Computed values

r²SCAN run on TiCrAs (space group Pnma) finished: 4p orbital population per As atom (occupied states) = 3.9, arsenic 4p band centre (filled states only, Fermi level at zero) = -4.80 eV
r²SCAN run on Sr₃Ge₃Si (space group C2/m, #12) finished: 4s orbital population per Ge atom (occupied states) = 1.6, germanium 4s band centre (filled states only, Fermi level at zero) = -8.49 eV, 4p orbital population per Ge atom (occupied states) = 3.4, germanium 4p band centre (filled states only, Fermi level at zero) = -2.61 eV, 3p orbital population per Si atom (occupied states) = 3.0, silicon 3p band centre (filled states only, Fermi level at zero) = -3.78 eV
r²SCAN run on Sc2MnPdC (space group P4/mmm) finished: 3d orbital population per Sc atom (occupied states) = 1.8, scandium 3d band centre (filled states only, Fermi level at zero) = -2.25 eV, 3d orbital population per Mn atom (occupied states) = 5.5, manganese 3d band centre (filled states only, Fermi level at zero) = -2.98 eV, 4d orbital population per Pd atom (occupied states) = 9.3, palladium 4d band centre (filled states only, Fermi level at zero) = -3.11 eV
r²SCAN run on La₂RhGa₄Sn₂ (space group I4/mmm, #139) finished: 5d orbital population per La atom (occupied states) = 2.4, lanthanum 5d band centre (filled states only, Fermi level at zero) = -2.78 eV, 4f orbital population per La atom (occupied states) = 0.2, lanthanum 4f band centre (filled states only, Fermi level at zero) = -1.47 eV, 4d orbital population per Rh atom (occupied states) = 8.4, rhodium 4d band centre (filled states only, Fermi level at zero) = -2.78 eV
r2SCAN+rVV10 run on Ba₈Sb₃AsI₄ (space group R3̄m, #166) finished: 4s orbital population per As atom (occupied states) = 1.8, occupied As 4s band centre relative to the VBM = -8.52 eV, 4p orbital population per As atom (occupied states) = 5.0, occupied As 4p band centre relative to the VBM = -0.53 eV, 5p orbital population per I atom (occupied states) = 5.7, occupied I 5p band centre relative to the VBM = -3.75 eV
r2SCAN+U+rVV10 run on CsTlMoBr₆ (space group P3̄1c, #163) finished: 5p orbital population per Cs atom (occupied states) = 6.0, occupied Cs 5p band centre relative to the VBM = -7.67 eV, 6s orbital population per Tl atom (occupied states) = 1.6, occupied Tl 6s band centre relative to the VBM = -4.40 eV, 6p orbital population per Tl atom (occupied states) = 1.1, 4d orbital population per Mo atom (occupied states) = 4.6
r²SCAN run on K₃Na₂TcO₆ (space group C2/m, #12) finished: 3p orbital population per K atom (occupied states) = 5.9, occupied K 3p band centre relative to the VBM = -12.33 eV, 4d orbital population per Tc atom (occupied states) = 4.2, occupied Tc 4d band centre relative to the VBM = -4.32 eV, 2p orbital population per O atom (occupied states) = 5.0, occupied O 2p band centre relative to the VBM = -1.54 eV
r²SCAN run on Nb₂Co₃Ir₃ (space group Pmmm, #47) finished: 4d orbital population per Nb atom (occupied states) = 4.2, niobium 4d band centre (filled states only, Fermi level at zero) = -3.52 eV, 3d orbital population per Co atom (occupied states) = 7.8, cobalt 3d band centre (filled states only, Fermi level at zero) = -2.19 eV, 5d orbital population per Ir atom (occupied states) = 7.9, iridium 5d band centre (filled states only, Fermi level at zero) = -3.55 eV
r2SCAN+rVV10 run on K₂TiTeS₂ (space group Cmcm, #63) finished: 3p orbital population per K atom (occupied states) = 6.0, occupied K 3p band centre relative to the VBM = -13.82 eV, 3d orbital population per Ti atom (occupied states) = 2.7, occupied Ti 3d band centre relative to the VBM = -2.55 eV, 5s orbital population per Te atom (occupied states) = 1.8, occupied Te 5s band centre relative to the VBM = -9.91 eV
r2SCAN+U run on LiMoO₂ (space group C2/m, #12) finished: 4d orbital population per Mo atom (occupied states) = 4.2, occupied Mo 4d band centre relative to the VBM = -3.02 eV, 2p orbital population per O atom (occupied states) = 5.1, occupied O 2p band centre relative to the VBM = -3.97 eV
r2SCAN+rVV10 run on ZnScInTe₃ (space group Pnma, #62) finished: 5p orbital population per In atom (occupied states) = 1.1, 5s orbital population per Te atom (occupied states) = 1.8, occupied Te 5s band centre relative to the VBM = -11.26 eV, 5p orbital population per Te atom (occupied states) = 4.7, occupied Te 5p band centre relative to the VBM = -2.69 eV
r²SCAN run on SrTiSn₃ (space group P6₃/mmc, #194) finished: 3d orbital population per Ti atom (occupied states) = 3.0, titanium 3d band centre (filled states only, Fermi level at zero) = -1.15 eV, 5s orbital population per Sn atom (occupied states) = 1.5, tin 5s band centre (filled states only, Fermi level at zero) = -7.13 eV, 5p orbital population per Sn atom (occupied states) = 3.0, tin 5p band centre (filled states only, Fermi level at zero) = -2.11 eV
r²SCAN run on CuCdF₅ (space group P1̄, #2) finished: 3d orbital population per Cu atom (occupied states) = 8.7, occupied Cu 3d band centre relative to the VBM = -3.64 eV, 4d orbital population per Cd atom (occupied states) = 9.9, occupied Cd 4d band centre relative to the VBM = -5.19 eV, 2p orbital population per F atom (occupied states) = 5.7, occupied F 2p band centre relative to the VBM = -2.44 eV
r²SCAN run on Ti₂Si (space group Pnma, #62) finished: 3d orbital population per Ti atom (occupied states) = 3.0, titanium 3d band centre (filled states only, Fermi level at zero) = -1.64 eV, 3p orbital population per Si atom (occupied states) = 3.2, silicon 3p band centre (filled states only, Fermi level at zero) = -3.25 eV
r²SCAN run on CaGaSn (space group P3m1) finished: 5p orbital population per Sn atom (occupied states) = 3.2, tin 5p band centre (filled states only, Fermi level at zero) = -2.82 eV
r²SCAN run on Sr₂PtInO₆ (space group P2₁/c, #14) finished: 2p orbital population per O atom (occupied states) = 5.0, oxygen 2p band centre (filled states only, Fermi level at zero) = -2.53 eV